First-principles data

At the PBE0-D3(BJ) level, gaseous BMe3(PMe3) shows a B-C distance (centre to ligand) of 1.625 Å, a B-P distance (centre to ligand) of 1.961 Å, an intrinsic atomic orbital charge on the central B of -0.06 e and a Bader charge on the central B of 1.80 e.